Nd2Ru3Fe3Si4 (P2/m) by PET-OMat-S (machine-learned potential) (remark: without LO-TO splitting) => highest Γ-point phonon frequency 428 1/cm
ordered WTiSi1.5Ge0.5 (Pmm2), -2% biaxial strain in the (010) plane by SCAN => density of electronic states g(E) within roughly 0.2 eV on either side of the Fermi level 0.319 states/eV per atom
Sr2IrVO6 (I4/m), +2% biaxial strain in the (110) plane by PBE => volume per atom 12.3 Å³ per atom
HfVS4, nanosheet by r2SCAN+rVV10 => work function φ 6.23 eV
MoAs (I41md) by LDA => density of electronic states g(E) within roughly 0.2 eV on either side of the Fermi level 0.693 states/eV per atom, average Fermi velocity 3.505 10⁵ m/s, Voigt–Reuss–Hill shear modulus 93.89 GPa, VRH-averaged elastic modulus E 245.6 GPa, C11 336.3 GPa, C12 178.3 GPa
titanium(IV) oxide(B), +1% uniaxial strain along [010] by GFN1-xTB (tight binding) => strain-induced change in total energy 0.546 meV/atom, uniaxial stress σ (positive in tension) 1.640 GPa
NiClI, sheet, +2.4% biaxial strain in its plane by PBE (remark: doubtful) => net magnetic moment μ 0.67 μB per atom
double perovskite Ba2CoWO6, -1.5% biaxial strain in the (001) plane by PET-OMat-S (machine-learned potential) => strain-induced change in total energy 2.745 meV/atom, mean in-plane normal stress in the tension-positive convention -2.200 GPa